First-principles data

- CaLa5Te8 (I-4): r²SCAN+rVV10 calcium electric field gradient (V_zz) 1.70 ×10²¹ V/m², asymmetry parameter of the electric field gradient at Ca 0.00, magnitude of the Ca quadrupole coupling constant 1.68 MHz, highest zero-field quadrupole resonance frequency of the Ca nuclei 0.360 MHz
- Ag2AuGeSe4 (I-4): r²SCAN+rVV10 germanium electric field gradient (V_zz) 0.07 ×10²¹ V/m², asymmetry parameter of the electric field gradient at Ge 0.00, magnitude of the Ge quadrupole coupling constant 0.320 MHz, highest zero-field quadrupole resonance frequency of the Ge nuclei 0.053 MHz, selenium electric field gradient (V_zz) 25.9 ×10²¹ V/m², asymmetry parameter of the electric field gradient at Se 0.39
- TiCo10B3 (Fm-3m): r2SCAN titanium electric field gradient (V_zz) 0.00 ×10²¹ V/m², boron electric field gradient (V_zz) 0.16 ×10²¹ V/m², asymmetry parameter of the electric field gradient at B 0.00, magnitude of the B quadrupole coupling constant 0.158 MHz, highest zero-field quadrupole resonance frequency of the B nuclei 0.079 MHz
- MgAl4 (Immm): r2SCAN magnesium electric field gradient (V_zz) 0.25 ×10²¹ V/m², asymmetry parameter of the electric field gradient at Mg 0.53, magnitude of the Mg quadrupole coupling constant 1.23 MHz, highest zero-field quadrupole resonance frequency of the Mg nuclei 0.350 MHz
- Y5Zn4In (P4/mmm): r2SCAN indium electric field gradient (V_zz) -7.66 ×10²¹ V/m², asymmetry parameter of the electric field gradient at In 0.00, magnitude of the In quadrupole coupling constant 143 MHz, highest zero-field quadrupole resonance frequency of the In nuclei 23.8 MHz
- Tl5Sn3Br12 (P-62m): r²SCAN+rVV10 tin electric field gradient (V_zz) 3.41 ×10²¹ V/m², asymmetry parameter of the electric field gradient at Sn 0.86
- FeF4 (P212121): r²SCAN+U iron electric field gradient (V_zz) 3.56 ×10²¹ V/m², asymmetry parameter of the electric field gradient at Fe 0.04
- Ca3Mn(SO4)2(OH)6·3H2O (P63/mmc): r²SCAN+U calcium electric field gradient (V_zz) -2.39 ×10²¹ V/m², asymmetry parameter of the electric field gradient at Ca 0.39, magnitude of the Ca quadrupole coupling constant 2.36 MHz, highest zero-field quadrupole resonance frequency of the Ca nuclei 0.497 MHz, manganese electric field gradient (V_zz) -0.159 ×10²¹ V/m², asymmetry parameter of the electric field gradient at Mn 0.00
- BaLa2Se4 (Cmcm): r²SCAN+rVV10 barium electric field gradient (V_zz) 7.60 ×10²¹ V/m², asymmetry parameter of the electric field gradient at Ba 0.32, magnitude of the Ba quadrupole coupling constant 43.4 MHz, highest zero-field quadrupole resonance frequency of the Ba nuclei 22.0 MHz, lanthanum electric field gradient (V_zz) -6.28 ×10²¹ V/m², asymmetry parameter of the electric field gradient at La 0.49
- ZrTi4Pd5 (P4/mmm): r2SCAN zirconium electric field gradient (V_zz) -8.14 ×10²¹ V/m², asymmetry parameter of the electric field gradient at Zr 0.00, magnitude of the Zr quadrupole coupling constant 34.6 MHz, highest zero-field quadrupole resonance frequency of the Zr nuclei 10.4 MHz
- Ti4Ni2Pt3 (C2/m): r2SCAN nickel electric field gradient (V_zz) 2.00 ×10²¹ V/m², asymmetry parameter of the electric field gradient at Ni 0.10, magnitude of the Ni quadrupole coupling constant 7.82 MHz, highest zero-field quadrupole resonance frequency of the Ni nuclei 3.92 MHz
- 2H delafossite AuAlO2: r2SCAN aluminum electric field gradient (V_zz) 1.38 ×10²¹ V/m², asymmetry parameter of the electric field gradient at Al 0.00, magnitude of the Al quadrupole coupling constant 4.89 MHz, highest zero-field quadrupole resonance frequency of the Al nuclei 1.47 MHz, oxygen electric field gradient (V_zz) 5.52 ×10²¹ V/m², asymmetry parameter of the electric field gradient at O 0.00
- KYCu2O4 (P4/mmm): r²SCAN+U potassium electric field gradient (V_zz) -3.12 ×10²¹ V/m², asymmetry parameter of the electric field gradient at K 0.00, magnitude of the K quadrupole coupling constant 4.55 MHz, highest zero-field quadrupole resonance frequency of the K nuclei 2.28 MHz, yttrium electric field gradient (V_zz) -2.12 ×10²¹ V/m², asymmetry parameter of the electric field gradient at Y 0.00
- BaCa4Pd (P21/m): r2SCAN barium electric field gradient (V_zz) 2.43 ×10²¹ V/m², asymmetry parameter of the electric field gradient at Ba 0.44, magnitude of the Ba quadrupole coupling constant 13.9 MHz, highest zero-field quadrupole resonance frequency of the Ba nuclei 7.16 MHz, palladium electric field gradient (V_zz) 5.85 ×10²¹ V/m², asymmetry parameter of the electric field gradient at Pd 0.33
- PtPS (P213): r2SCAN phosphorus electric field gradient (V_zz) 5.70 ×10²¹ V/m², asymmetry parameter of the electric field gradient at P 0.00, sulfur electric field gradient (V_zz) 6.78 ×10²¹ V/m², asymmetry parameter of the electric field gradient at S 0.00, magnitude of the S quadrupole coupling constant 11.4 MHz, highest zero-field quadrupole resonance frequency of the S nuclei 5.69 MHz
- Cd2Sb3Br (C2/c): r²SCAN+rVV10 cadmium electric field gradient (V_zz) -13.0 ×10²¹ V/m², asymmetry parameter of the electric field gradient at Cd 0.35, bromine electric field gradient (V_zz) -16.5 ×10²¹ V/m², asymmetry parameter of the electric field gradient at Br 0.12, magnitude of the Br quadrupole coupling constant 123 MHz, highest zero-field quadrupole resonance frequency of the Br nuclei 61.7 MHz
- RbPbCuCl5 (C2/c): r²SCAN+U+rVV10 rubidium electric field gradient (V_zz) 3.58 ×10²¹ V/m², asymmetry parameter of the electric field gradient at Rb 0.91, magnitude of the Rb quadrupole coupling constant 11.6 MHz, highest zero-field quadrupole resonance frequency of the Rb nuclei 6.53 MHz, lead electric field gradient (V_zz) -17.7 ×10²¹ V/m², asymmetry parameter of the electric field gradient at Pb 0.44
- La4SiTe3 (I4/mmm): r²SCAN+rVV10 silicon electric field gradient (V_zz) -1.81 ×10²¹ V/m², asymmetry parameter of the electric field gradient at Si 0.00
- Cu2NiPS4 (I-4): r2SCAN sulfur electric field gradient (V_zz) 17.5 ×10²¹ V/m², asymmetry parameter of the electric field gradient at S 0.05, magnitude of the S quadrupole coupling constant 29.3 MHz, highest zero-field quadrupole resonance frequency of the S nuclei 14.7 MHz
- BaFe8As4 (I4/m): r2SCAN barium electric field gradient (V_zz) 7.21 ×10²¹ V/m², asymmetry parameter of the electric field gradient at Ba 0.47, magnitude of the Ba quadrupole coupling constant 41.1 MHz, highest zero-field quadrupole resonance frequency of the Ba nuclei 21.3 MHz, arsenic electric field gradient (V_zz) 4.85 ×10²¹ V/m², asymmetry parameter of the electric field gradient at As 0.84
- Sm9Ga4 (I4/m): r2SCAN gallium electric field gradient (V_zz) 2.33 ×10²¹ V/m², asymmetry parameter of the electric field gradient at Ga 0.11, magnitude of the Ga quadrupole coupling constant 9.63 MHz, highest zero-field quadrupole resonance frequency of the Ga nuclei 4.82 MHz
- CaMgZn2Al (I-4m2): r2SCAN aluminum electric field gradient (V_zz) -0.07 ×10²¹ V/m², asymmetry parameter of the electric field gradient at Al 0.00, magnitude of the Al quadrupole coupling constant 0.242 MHz, highest zero-field quadrupole resonance frequency of the Al nuclei 0.073 MHz
- Ag7Zn2InSb2 (Cmmm): r2SCAN zinc electric field gradient (V_zz) -1.17 ×10²¹ V/m², asymmetry parameter of the electric field gradient at Zn 0.49, magnitude of the Zn quadrupole coupling constant 3.45 MHz, highest zero-field quadrupole resonance frequency of the Zn nuclei 0.993 MHz, indium electric field gradient (V_zz) 1.15 ×10²¹ V/m², asymmetry parameter of the electric field gradient at In 0.55
- RbLiTiSe3 (C2/c): r²SCAN+rVV10 rubidium electric field gradient (V_zz) 2.74 ×10²¹ V/m², asymmetry parameter of the electric field gradient at Rb 0.63, magnitude of the Rb quadrupole coupling constant 8.84 MHz, highest zero-field quadrupole resonance frequency of the Rb nuclei 4.71 MHz, lithium electric field gradient (V_zz) -0.044 ×10²¹ V/m², asymmetry parameter of the electric field gradient at Li 0.88
- Eu3S2F4 (I4/mmm): r2SCAN sulfur electric field gradient (V_zz) -1.58 ×10²¹ V/m², asymmetry parameter of the electric field gradient at S 0.00, magnitude of the S quadrupole coupling constant 2.66 MHz, highest zero-field quadrupole resonance frequency of the S nuclei 1.33 MHz, fluorine electric field gradient (V_zz) -0.42 ×10²¹ V/m², asymmetry parameter of the electric field gradient at F 0.63
- CrV2O6 (P-1): r²SCAN+U chromium electric field gradient (V_zz) 2.90 ×10²¹ V/m², asymmetry parameter of the electric field gradient at Cr 0.90, magnitude of the Cr quadrupole coupling constant 10.5 MHz, highest zero-field quadrupole resonance frequency of the Cr nuclei 5.92 MHz
- rosiaite-type lead metaantimonate: r2SCAN oxygen electric field gradient (V_zz) -9.29 ×10²¹ V/m², asymmetry parameter of the electric field gradient at O 0.73, magnitude of the O quadrupole coupling constant 5.75 MHz, highest zero-field quadrupole resonance frequency of the O nuclei 1.59 MHz
- CaPd2Ge2 (I4/mmm): r2SCAN calcium electric field gradient (V_zz) -0.62 ×10²¹ V/m², asymmetry parameter of the electric field gradient at Ca 0.00, magnitude of the Ca quadrupole coupling constant 0.609 MHz, highest zero-field quadrupole resonance frequency of the Ca nuclei 0.131 MHz, germanium electric field gradient (V_zz) 4.01 ×10²¹ V/m², asymmetry parameter of the electric field gradient at Ge 0.00
- ZrNiPdAl (P63mc): r2SCAN zirconium electric field gradient (V_zz) -7.07 ×10²¹ V/m², asymmetry parameter of the electric field gradient at Zr 0.00, magnitude of the Zr quadrupole coupling constant 30.1 MHz, highest zero-field quadrupole resonance frequency of the Zr nuclei 9.02 MHz, nickel electric field gradient (V_zz) -2.29 ×10²¹ V/m², asymmetry parameter of the electric field gradient at Ni 0.00
- NaCdInBr4 (P21/m): r²SCAN+rVV10 sodium electric field gradient (V_zz) -0.52 ×10²¹ V/m², asymmetry parameter of the electric field gradient at Na 0.33, magnitude of the Na quadrupole coupling constant 1.31 MHz, highest zero-field quadrupole resonance frequency of the Na nuclei 0.669 MHz, cadmium electric field gradient (V_zz) -3.45 ×10²¹ V/m², asymmetry parameter of the electric field gradient at Cd 0.99
- Hf4Se (I-42d): r2SCAN hafnium electric field gradient (V_zz) 14.2 ×10²¹ V/m², asymmetry parameter of the electric field gradient at Hf 0.89, magnitude of the Hf quadrupole coupling constant 1153 MHz, highest zero-field quadrupole resonance frequency of the Hf nuclei 226 MHz, selenium electric field gradient (V_zz) 1.92 ×10²¹ V/m², asymmetry parameter of the electric field gradient at Se 0.00
- Ti2TaMo3 (Cmmm): r2SCAN titanium electric field gradient (V_zz) -0.30 ×10²¹ V/m², asymmetry parameter of the electric field gradient at Ti 0.68, magnitude of the Ti quadrupole coupling constant 1.81 MHz, highest zero-field quadrupole resonance frequency of the Ti nuclei 0.368 MHz, tantalum electric field gradient (V_zz) -3.32 ×10²¹ V/m², asymmetry parameter of the electric field gradient at Ta 0.38